Simulation summary

With PBEsol, we obtain for the silver tin selenide Ag4Sn2Se5 (C2/m) an electronic density of states near the Fermi level (within about 0.4 eV) of 0.446 states/eV per atom. Calculations on Se substituting for Te in 1T-TiTe2 (P-3m1) (1 in 18) with rev-vdW-DF2 yield an electronic density of states near the Fermi level (within about 0.4 eV) of 0.534 states/eV per atom. Calculations on a neutral O interstitial in Mg7Au (Fm-3m) (64-atom cell) with LDA (remark: doubtful) yield an electronic density of states near the Fermi level (within about 0.4 eV) of 0.448 states/eV per atom. With PBEsol, we obtain for Te replacing Ca in calcium copper oxide CaCuO2 (P4/mmm) (1 in 8) an electronic density of states near the Fermi level (within about 0.4 eV) of 0.162 states/eV per atom. Calculations on Ni substituting for Fe in TaFePt2 (P4/mmm) (1 in 8) with PBEsol yield an electronic density of states near the Fermi level (within about 0.4 eV) of 0.567 states/eV per atom, a spin polarisation near the Fermi level of -42.83 %, a total magnetic moment per cell of 5.434 μB and a largest on-site spin moment of 1.202 μB. Calculations on Ag substituting for Si in Co3Si (P63/mmc) (1 in 6) with HSE06 (remark: doubtful: the cells may be in different spin or electronic states, so their differences needn't come from the stated change) yield an electronic density of states near the Fermi level (within about 0.4 eV) of 0.305 states/eV per atom. With BEEF-vdW, we obtain for Zr replacing Mg in AlB2-type magnesium diboride (P6/mmm) (1 in 24) an electronic density of states near the Fermi level (within about 0.4 eV) of 0.215 states/eV per atom. With vdW-DF3-opt1, we obtain for intermetallic YPt2Pd3 (R-3m) an electronic density of states near the Fermi level (within about 0.4 eV) of 0.805 states/eV per atom. With r2SCAN, we obtain for In replacing Ag in intermetallic Ba3Au3Ag2 (P21/m) (1 in 8) an electronic density of states near the Fermi level (within about 0.4 eV) of 0.490 states/eV per atom. Calculations on Ga replacing In in vanadium indium aluminum carbide V4InAlC2 (P-6m2) (1 in 4) with HSE06 yield an electronic density of states near the Fermi level (within about 0.4 eV) of 0.423 states/eV per atom. With r2SCAN, we obtain for a neutral C interstitial in Pd4Bi3 (I4/mmm) (35-atom cell) an electronic density of states near the Fermi level (within about 0.4 eV) of 0.389 states/eV per atom. Calculations on Sc replacing vanadium in D022 vanadium trialuminide (I4/mmm) (1 in 9) with AM05 yield an electronic density of states near the Fermi level (within about 0.4 eV) of 0.343 states/eV per atom. With r2SCAN+rVV10, we obtain for Y substituting for La in SrLaNiO4 (Cmcm) (1 in 4) an electronic density of states near the Fermi level (within about 0.4 eV) of 0.115 states/eV per atom, a spin polarisation near the Fermi level of 80.82 %, a total magnetic moment per cell of 3.998 μB and a largest on-site spin moment of 1.173 μB. Calculations on a neutral Rh antisite on the Mg site in intermetallic Mg2RhGa (P63/mmc) (32-atom cell) with r2SCAN+SOC yield an electronic density of states near the Fermi level (within about 0.4 eV) of 0.439 states/eV per atom. Calculations on a neutral Ta vacancy in TaWSi4 (C2/m) (36-atom cell) with BLYP yield an electronic density of states near the Fermi level (within about 0.4 eV) of 0.306 states/eV per atom. Calculations on a neutral La vacancy in LaYOs4 (F-43m) (48-atom cell) with r2SCAN+SOC yield an electronic density of states near the Fermi level (within about 0.4 eV) of 1.005 states/eV per atom. With PBEsol, we obtain for Ti6In6PN2 (C2/m) an electronic density of states near the Fermi level (within about 0.4 eV) of 0.561 states/eV per atom and a mixing energy relative to Ti2In2N and Ti2In2P in the R-3m structure of 21.55 meV/atom. Calculations on a neutral W antisite on the Be site (site 2 of 2) in hexagonal Laves phase Be2W (36-atom cell) with SOGGA yield an electronic density of states near the Fermi level (within about 0.4 eV) of 0.305 states/eV per atom. With r2SCAN+SOC, we obtain for Pd replacing Cu in copper germanium telluride (Cu2GeTe3) (Cm) (1 in 10) an electronic density of states near the Fermi level (within about 0.4 eV) of 0.254 states/eV per atom. With HSE06, we obtain for the lanthanum tantalum germanide LaTaGe (P4/nmm) an electronic density of states near the Fermi level (within about 0.4 eV) of 0.575 states/eV per atom. With r2SCAN, we obtain for Li replacing Pt in L10 CoPt (1 in 16) an electronic density of states near the Fermi level (within about 0.4 eV) of 0.805 states/eV per atom, a spin polarisation near the Fermi level of -64.94 %, a total magnetic moment per cell of 39.13 μB and a largest on-site spin moment of 2.205 μB. Calculations on Pd replacing Co in intermetallic Ir7Co (Fm-3m) (1 in 4) with r2SCAN yield an electronic density of states near the Fermi level (within about 0.4 eV) of 0.926 states/eV per atom, a spin polarisation near the Fermi level of 1.85 % and a largest on-site spin moment of 2.247 μB. Calculations on the yttrium nickel copper carbide Y2NiCuC (P4/mmm) with AM05 yield an electronic density of states near the Fermi level (within about 0.4 eV) of 0.649 states/eV per atom. With PBEsol, we obtain for Mn replacing Fe in barium iron indium oxide Ba3Fe2InO9 (P-3m1) (1 in 4) an electronic density of states near the Fermi level (within about 0.4 eV) of 0.229 states/eV per atom, a spin polarisation near the Fermi level of 20.74 %, a total magnetic moment per cell of 12.99 μB and a largest on-site spin moment of 2.641 μB. With HSEsol, we obtain for Ti replacing Mn in intermetallic ZrMnIr (C2/m) (1 in 12) an electronic density of states near the Fermi level (within about 0.4 eV) of 0.610 states/eV per atom, a spin polarisation near the Fermi level of -0.22 % and a largest on-site spin moment of 3.708 μB. Calculations on the lanthanum yttrium boride LaY2B6 (R-3m) with PBEsol yield an electronic density of states near the Fermi level (within about 0.4 eV) of 0.416 states/eV per atom, a Hill shear modulus of 109.2 GPa, a VRH Young's modulus of 261.2 GPa, a highest Γ-point phonon frequency of the simulation cell of 712.5 cm^-1, a mixing energy relative to YB2 and LaB2 in the P6/mmm structure of 49.96 meV/atom and a Poisson's ratio (Hill) of 0.196. Calculations on Y4SiAs2Se (I-4m2) with BLYP yield an electronic density of states near the Fermi level (within about 0.4 eV) of 0.206 states/eV per atom. With PBEsol, we obtain for Cd substituting for Si (10-fold site) in Ta5Si3 (Fmmm) (1 in 12) an electronic density of states near the Fermi level (within about 0.4 eV) of 0.326 states/eV per atom. Calculations on the barium scandium titanium oxide Ba3ScTi2O9 (P-3m1) with r2SCAN (remark: doubtful) yield an electronic density of states near the Fermi level (within about 0.4 eV) of 0.434 states/eV per atom and a largest on-site spin moment of 0.201 μB. With rVV10, we obtain for vanadium replacing Sn in NbSnS2Se2 (P-3m1) (1 in 4) an electronic density of states near the Fermi level (within about 0.4 eV) of 0.468 states/eV per atom and a largest on-site spin moment of 1.317 μB. With AM05, we obtain for covellite copper(II) sulfide an electronic density of states near the Fermi level (within about 0.4 eV) of 0.337 states/eV per atom. Calculations on the lanthanum rhodium germanide LaRh4Ge2 (P42/mnm) with r2SCAN+SOC yield an electronic density of states near the Fermi level (within about 0.4 eV) of 0.648 states/eV per atom.